According to PET-OMat-S (machine-learned potential), intermetallic PtPd3Ni4 [I4/mmm] has a formation energy of -0.01 eV/atom.

At the rVV10 level, a sheet of NiPSe3 [C2/m] (1 layer) (remark: not the ground state) shows a formation energy of -0.02 eV/atom.

At the HSE level, Co2PdSe4 [C2/m] shows a formation energy of -0.35 eV/atom.

At the GGA-PBEsol level, BaSrPd2Te2 (barium strontium palladium telluride) [Pc] shows a formation energy of -1.15 eV/atom.

According to PBEsol+D3(BJ), intermetallic LaGa3 [C2/m] (remark: doubtful: it includes the strain energy of another functional's geometry) has a formation energy of -0.64 eV/atom.

At the r²SCAN level, Al3B4N7 [R3m] shows a formation energy of -1.12 eV/atom.

At the HSE level, AuK5O2Te [P4/mmm] shows a formation energy of -1.08 eV/atom.

According to HSE, Mg4Zr3TiO12 [P-1] has a formation energy of -3.11 eV/atom.

At the r²SCAN level, Mg2ZrTiO6 (magnesium zirconium titanium oxide) [R3] shows a formation energy of -3.35 eV/atom.

According to GGA-PBEsol, intermetallic PdCuAgAu5 [C2/c] (remark: doubtful: it relaxed to a cell whose proportions differ from the given one's by over 8%) has a formation energy of -0.05 eV/atom.

According to MACE-MPA-0 (machine-learned potential), Ca2AgIn [Fm-3m] has a formation energy of -0.38 eV/atom.

At the HSE level, Al3AsGa2PSb3 [C2] shows a formation energy of -0.35 eV/atom.

According to HSE, La2CoNiO5 (lanthanum cobalt nickel oxide) [P-1] has a formation energy of -2.54 eV/atom.

At the optB88-vdW level, S6SeTeTi4 [Cm] (remark: doubtful: it includes the strain energy of another functional's geometry) shows a formation energy of -1.53 eV/atom.

At the HSE06+D3(BJ) level, a two-dimensional crystal of PtS5SeSn2 [Cm] (1 layer) (remark: doubtful: it includes the strain energy of another functional's geometry) shows a formation energy of -0.46 eV/atom.

According to GGA-PBEsol, TiNbGaC [P63mc] has a formation energy of -0.76 eV/atom.